heavily germanium-doped GaP (F-43m, 1.5×10²¹ dopant atoms/cm³ on 6.25% of the phosphorus sites), neutral dopants in a periodic supercell, undoped r2SCAN lattice parameters, without SOC
functional: r2SCAN
remark: the same calculation in HSE06 missed its lab check
rigid-band optical mass of the undoped host at the same hole density: 0.483 m_e
unscreened plasma energy of the undoped host in the rigid-band approximation at the same hole concentration: 2.10 eV

HfS2:Ta (space group P-3m1) with Ta substituting 11.1% of Hf, [Ta_Hf] = 1.7×10²¹ cm⁻³, layered bulk, neutral dopants in a periodic supercell, undoped r2SCAN+rVV10 lattice parameters, without SOC
functional: r²SCAN on r²SCAN+rVV10 geometries
remark: the same calculation in HSE06 missed its lab check
Drude effective mass of the dopant-free host with as many conduction electrons, modelled with rigid bands: 0.721 m_e
unscreened free-carrier plasma energy from rigid filling of the undoped host's conduction bands to the same electron concentration: 1.78 eV

2H-MoTe2 (P63/mmc) with Nb on 4.17% of the Mo sites (5.4×10²⁰ cm⁻³), bulk layered crystal, periodic array of neutral dopants, at the undoped r2SCAN+rVV10 lattice, no spin-orbit coupling
functional: r²SCAN on r²SCAN+rVV10 geometries
remark: the same calculation in HSE06 missed its lab check; the sampled k-points may miss some valleys
optical effective mass of the undoped host with the same number of holes in a jellium background: 1.25 m_e
ħω_p (unscreened, undoped host with jellium background, equal hole density): 0.772 eV

cubic SrTiO3:Ta (Pm-3m) with Ta_Ti on 3.7% of Ti sites, 6.2×10²⁰ cm⁻³, neutral dopants in a periodic supercell, undoped r2SCAN lattice parameters, without SOC
functional: TASK on r²SCAN geometries
remark: the same calculation in HSE06 missed its lab check; forms that distort the whole host were lower
Drude effective mass of the dopant-free host with as many conduction electrons, modelled with rigid bands: 0.748 m_e
unscreened free-carrier plasma energy from rigid filling of the undoped host's conduction bands to the same electron concentration: 1.07 eV